Simulation summary

Calculations on Mg2CaS3 (P-3m1, #164) with r2SCAN+rVV10 yield a volume of 19.2 Å³ per atom. With VASP (PBEsol with hybrid band edges), we obtain for Zn-doped GaSb (10^19.4 cm⁻³) grown at 500 °C with an anion share of 0.65 (remark: in holes, at the solubility limit) a log10 of the doping limit per cm³ of 20.17.